Calculated properties

With PBEsol+D3(BJ), we obtain for a neutral H interstitial in Rb2NaAlH6 in Fm-3m (40-atom cell, from the pure elements) (remark: doubtful: it includes the strain energy of another functional's geometry) a formation energy of 1.68 eV.

Calculations on a neutral manganese vacancy defect in Rb2MnF5 in P4/mmm, #123 (32-atom cell, from the pure elements) with r2SCAN+rVV10 yield a formation energy of 8.98 eV.

Calculations on a neutral In vacancy (site 2 of 3) in In3NAsSb in Cm (36-atom cell, from the pure elements) with HSE06 (remark: doubtful: it includes the strain energy of another functional's geometry) yield a formation energy of 2.21 eV.

With PBEsol, we obtain for a neutral yttrium antisite on the germanium site (site 2 of 3) in Y2Cu3GaGe4 in P-4m2, #115 (30-atom cell, from the pure elements) a formation energy of 1.42 eV.

With vdW-DF-cx, we obtain for a neutral zinc vacancy defect (site 6 of 6) in MgZn6Te7 in R3m, #160 (42-atom cell, from the pure elements) (remark: doubtful: it includes the strain energy of another functional's geometry) a formation energy of 1.90 eV.

With r2SCAN, we obtain for a neutral aluminum vacancy defect (site 2 of 4) in ordered Sc0.25Ga0.125Al0.625N in Cm, #8 (64-atom cell, from the pure elements) a formation energy of 9.62 eV.

With HSE06, we obtain for a neutral niobium vacancy defect in HfTaNb in P3m1, #156 (27-atom cell, from the pure elements) (remark: doubtful: it includes the strain energy of another functional's geometry) a formation energy of 2.25 eV.

With HSE06, we obtain for a neutral magnesium vacancy defect in ordered Mg0.5Hg0.5Se in P2_1/m, #11 (32-atom cell, from the pure elements) (remark: doubtful: it includes the strain energy of another functional's geometry) a formation energy of 4.95 eV.